First-principles data

Compound; Symmetry; System; Method; Electronic DOS in a window of about ±0.2 eV centered on the Fermi energy [states/eV per atom]
W₃MoCr₂ (110); P4/mmm, tetragonal; 4.3 Å film; r2SCAN+rVV10; 1.149
MgSnP (101̄1); R3̄m, rhombohedral; 7.6 Å film; rVV10; 0.466
MoPtPd; -; film, in (110) orientation,, about 11 Å thick (on the ordered crystal's own axes), with Ag for the outermost Pd; r2SCAN; 0.628
MgSc₄Ag; -; film, in (101) orientation,, about 13 Å thick; PBEsol; 1.750
AgSb₂Te₄; R3̄m, rhombohedral; free-standing 2D crystal, 1 layer; TM; 0.449
Sc₂WBiO₈ (010); Cmmm, orthorhombic; 10.3 Å film; WC; 0.114
BaLaBi (100); I4/mmm, tetragonal; 4.9 Å film; r2SCAN; 1.987
Rh2AsBi; P21/c; (010) surface, 9.8 Å film; MVS; 0.371
Sc₂HfPd₃Ge₃ (010); Amm2, orthorhombic; 11.6 Å film; PBEsol; 0.526
Sr3CaZn2; P4/mmm; (110) surface, 10.9 Å film; r2SCAN; 0.933
titanium sesquioxide (Ti₂O₃); -; film, in (112̄0) orientation,, about 8 Å thick, with Se for the outermost O; PBEsol; 0.541
MgSc₂N (112̄0); P6₃/mmc, hexagonal; 6.4 Å film; PBEsol; 1.002